The etch step (*O)2SiF2 + F(g) → (*O)SiF3 + *O• (F• breaking the Si-O back bond, from the Si side) on amorphous SiO₂ surface with an F coverage of 4.1 nm⁻² (Si site with initial d(Si–F) = 1.56, 1.58 Å and d(Si–O) = 1.60, 1.61 Å, 1.45 nm² supercell) was studied in HSE06-D3(BJ)//r2SCAN+rVV10 (remark: not checked against measurements; one patch of a glass that a learned potential made; one site of one small amorphous model; the surface is metastable, as it has a lower form), where its initial-state adsorption energy E_ads (negative values indicate binding) equals -0.03 eV and its reaction energy from the separated reactants to the product equals -0.68 eV.
Within r2SCAN+rVV10, the reaction SiH3CH3(g) → SiH2CH3* + H* (dissociative adsorption) at the two atoms of one dimer (bare Si and bare Si) on clean silicon (001) surface with a 2×1 reconstruction (in-plane supercell area 2.36 nm²) (remark: not checked against measurements) is found to have a binding energy before reaction (negative if bound) of -0.61 eV and a reaction energy relative to the separated reactants of -2.34 eV.
The etch step HCl(g) → Cl (on 1 Ti) + H (on 1 O) (HCl splitting its H-Cl bond, starting over Ti and O) on hydroxylated anatase TiO2(001), with 4.7 terminal OH per nm² (1.28 nm² cell) was studied in RPBE//r2SCAN+rVV10 (remark: not checked against measurements), where its initial-state adsorption energy E_ads (negative values indicate binding) equals 0.07 eV and its reaction energy from the separated reactants to the product equals 0.24 eV.
Within RPBE//r2SCAN+rVV10, the reaction SiH3CH3(g) → SiH2CH3* + H* (dissociative adsorption) at the two atoms of one dimer (bare Ge and bare Ge) on clean silicon (001) surface with a 2×1 reconstruction (in-plane supercell area 2.36 nm²) (remark: not checked against measurements) is found to have a binding energy before reaction (negative if bound) of -0.01 eV and a reaction energy relative to the separated reactants of -0.92 eV.
Within ωB97M-V//r2SCAN+rVV10, the reaction N-Ti(NMe2)3* + NH3 → N-Ti(NH2)(NMe2)2* + HNMe2 (co-reactant's ligand exchange; following N-H* + Ti(NMe2)4 → N-Ti(NMe2)3* + HNMe2; the grafted Ti is bonded to one NH of the surface) on β-Si₃N₄(0001), surface coverage 6.0 NH₂ nm⁻² and 6.0 NH nm⁻² (in-plane supercell area 1.50 nm²) (remark: not checked against measurements) is found to have a binding energy before reaction (negative if bound) of -0.34 eV, an E(separated products) − E(separated reactants) of -0.01 eV and a product-complex energy relative to the separated reactants (products adsorbed, not yet desorbed) of 0.24 eV.
Within HSE06-D3(BJ)//r2SCAN+rVV10, the reaction AsH3(g) → AsH2* + H* (dissociative adsorption) at the two atoms of one dimer (bare Si and bare Si) on clean Si(001)-2×1 with a single Ga atom immediately beneath the site (in-plane supercell area 2.36 nm²) (remark: not checked against measurements; the adsorbed state is at another site) is found to have a binding energy before reaction (negative if bound) of -1.20 eV.
The etch step HF(g) → F (on 1 Zr) + H (on 1 O) (HF splitting its H-F bond, starting over Zr and O) on bare m-ZrO₂(1̄11) surface (1.33 nm² slab cell) was studied in HSE06-D3(BJ)//r2SCAN+rVV10 (remark: not checked against measurements), where its initial-state adsorption energy E_ads (negative values indicate binding) equals -0.33 eV and its reaction energy from the separated reactants to the product equals -2.01 eV.
Within RPBE//r2SCAN+rVV10, the reaction Zn(CH3)2(g) → ZnCH3* + CH3* (dissociative adsorption; ZnCH3 goes to the As atom and CH3 to the Ga atom) at two top atoms that surface each other across a trough (bare Ga and bare As) on clean (110)-oriented GaAs surface (in-plane supercell area 1.35 nm²) (remark: not checked against measurements) is found to have a binding energy before reaction (negative if bound) of 0.24 eV and a reaction energy relative to the separated reactants of 0.03 eV.
The reaction B(CH3)3(g) → B(CH3)2* + CH3* (dissociative adsorption) at two neighbouring atoms of a step's edge (bare C and bare C) on 4H-polytype SiC, (0001) surface with bilayer steps, remaining dangling bonds terminated by H (in-plane supercell area 2.62 nm²) was studied in RPBE//r2SCAN+rVV10 (remark: not checked against measurements), where its binding energy before reaction (negative if bound) equals 0.20 eV and its reaction energy relative to the separated reactants equals -1.17 eV.
The reaction O-H* + Mo(NtBu)2(NMe2)2 → O-Mo(NtBu)2(NMe2)* + HNMe2 (first ligand exchange) on hydroxylated α-Al2O3(0001), with 15.3 bridging OH per nm² (1.37 nm² cell) was studied in rev-vdW-DF2//r2SCAN+rVV10 (remark: not checked against measurements), where its binding energy before reaction (negative if bound) equals -0.86 eV.
Within HSE06-D3(BJ)//r2SCAN+rVV10 with a CCSD(T) cluster correction, the reaction H(g) + Br* → HBr(g) (abstraction by a radical) at a surface Ge atom on bromine-terminated Ge(111) surface (in-plane supercell area 1.25 nm²) (remark: not checked against measurements) is found to have a binding energy before reaction (negative if bound) of -0.01 eV, an E(separated products) − E(separated reactants) of -0.72 eV, a product-complex energy relative to the separated reactants (products adsorbed, not yet desorbed) of -1.08 eV and an energy required to desorb the gaseous product of 0.36 eV.
The reaction O-H* + GaMe3 → O-GaMe2* + CH4 (first ligand exchange) on hydroxylated monoclinic HfO2(001), with 7.6 bridging OH per nm² (A_cell = 1.06 nm²) was studied in r2SCAN+rVV10 (remark: not checked against measurements), where its initial-state adsorption energy ΔE_ads (negative if energetically favourable) equals -1.21 eV, its net energy change from isolated reactants to isolated products equals -1.26 eV, its E_rxn at the preferred site among those considered (non-interacting reactants to non-interacting products) equals -2.12 eV, its reaction energy ΔE from non-interacting reactants to adsorbed products, desorption not included equals -1.45 eV and its ΔE_des (gaseous product) equals 0.19 eV.
Within r2SCAN+rVV10, the ligand transfer F* + SiHCl(CH3)2 → Cl* + SiHF(CH3)2, which hands Cl to a top Hf atom (originally bonded to 6 F) on HfF₄(100) surface (1.52 nm² slab cell) (remark: not checked against measurements) is found to have an initial-state adsorption energy E_ads (negative values indicate binding) of -1.02 eV, an energy of reaction between the separated reactants and the separated products of -0.15 eV, a final-state energy before desorption, relative to the separated reactants of -1.05 eV and an E_des(product) of 0.90 eV.